First-principles data

When the V_O–Sr_Hf complex in baddeleyite-type hafnium dioxide (charge -1, spin 1/2, on the O site with 3 Hf at a mean 2.08 Å, about C1 symmetry, nucleus: Hf with 6 O at 2.05 to 2.18 Å, with the most spin) is calculated with DD-PBE0 on HSE06 geometries, the local spin population from Voronoi analysis is 0.280 electrons.
When a Pt_Si center in 4H-silicon carbide (P63mc, hexagonal) (4H polytype, charge -1, spin 3/2, on the hexagonal site of Si, about C3v symmetry, nucleus: Si with 4 C at 1.84 to 1.90 Å, 3.11 Å from the atom with the most spin, mean of 3 alike) is calculated with r2SCAN on HSE06 geometries, the local spin population from Voronoi analysis is 0.021 electrons.